According to a collision-limit estimate on ωB97M(2)//PBE0-D3(BJ), the gas-phase reaction Pd(CO)2 → Pd(CO) + CO (remark: not checked against measurements) has a log10 of the upper-bound first-order rate constant (s⁻¹) in the high-pressure limit at 200 °C of 1.3, a log10 of the upper-bound first-order rate constant (s⁻¹) in the high-pressure limit at 300 °C of 4.0 and a log10 of the upper-bound first-order rate constant (s⁻¹) in the high-pressure limit at 400 °C of 5.9.
According to a collision-limit estimate on ωB97M-V//PBE0-D3(BJ), the gas-phase reaction GeCl3(NHEt) → GeCl3 + NHEt (remark: not checked against measurements) has a log10 of the upper-bound first-order rate constant (s⁻¹) in the high-pressure limit at 200 °C of -16.2, a log10 of the upper-bound first-order rate constant (s⁻¹) in the high-pressure limit at 300 °C of -9.9 and a log10 of the upper-bound first-order rate constant (s⁻¹) in the high-pressure limit at 400 °C of -5.5.
According to a collision-limit estimate on r2SCAN-D4//PBE0-D3(BJ), the gas-phase reaction Pt(allyl)2 → Pt(allyl) + allyl (remark: not checked against measurements) has a log10 of the upper-bound first-order rate constant (s⁻¹) in the high-pressure limit at 200 °C of -20.0, a log10 of the upper-bound first-order rate constant (s⁻¹) in the high-pressure limit at 300 °C of -12.8 and a log10 of the upper-bound first-order rate constant (s⁻¹) in the high-pressure limit at 400 °C of -7.8.
According to a collision-limit estimate on ωB97M(2)//PBE0-D3(BJ), the gas-phase reaction BBr3(PH3) → BBr3 + PH3 (remark: not checked against measurements; at the collision or kT/h limit) has a log10 of the upper-bound first-order rate constant (s⁻¹) in the high-pressure limit at 300 °C of 13.1.
At the a collision-limit estimate on ωB97M(2)//PBE0-D3(BJ) level, the gas-phase reaction WMeCl5 → WCl5 + Me (remark: not checked against measurements; spin-orbit coupling is treated only roughly) shows a log10 of the upper-bound first-order rate constant (s⁻¹) in the high-pressure limit at 200 °C of 6.5, a log10 of the upper-bound first-order rate constant (s⁻¹) in the high-pressure limit at 300 °C of 8.4 and a log10 of the upper-bound first-order rate constant (s⁻¹) in the high-pressure limit at 400 °C of 9.8.
According to a collision-limit estimate on r2SCAN-D4//PBE0-D3(BJ), the gas-phase reaction Ga(iPrCp) → Ga + iPrCp (remark: not checked against measurements) has a log10 of the upper-bound first-order rate constant (s⁻¹) in the high-pressure limit at 200 °C of -20.0, a log10 of the upper-bound first-order rate constant (s⁻¹) in the high-pressure limit at 300 °C of -13.5 and a log10 of the upper-bound first-order rate constant (s⁻¹) in the high-pressure limit at 400 °C of -9.0.
According to a collision-limit estimate on ωB97M(2)//PBE0-D3(BJ), the gas-phase reaction [Zn(OSiMe3)2]2 → 2 Zn(OSiMe3)2 (remark: not checked against measurements) has a log10 of the upper-bound first-order rate constant (s⁻¹) in the high-pressure limit at 200 °C of 3.6, a log10 of the upper-bound first-order rate constant (s⁻¹) in the high-pressure limit at 300 °C of 6.8 and a log10 of the upper-bound first-order rate constant (s⁻¹) in the high-pressure limit at 400 °C of 9.1.
According to a collision-limit estimate on PBE0-D3(BJ), the gas-phase reaction Nb(NEt2)5 → Nb(NEt2)4 + NEt2 (remark: not checked against measurements) has a log10 of the upper-bound first-order rate constant (s⁻¹) in the high-pressure limit at 200 °C of 3.5, a log10 of the upper-bound first-order rate constant (s⁻¹) in the high-pressure limit at 300 °C of 6.7 and a log10 of the upper-bound first-order rate constant (s⁻¹) in the high-pressure limit at 400 °C of 8.9.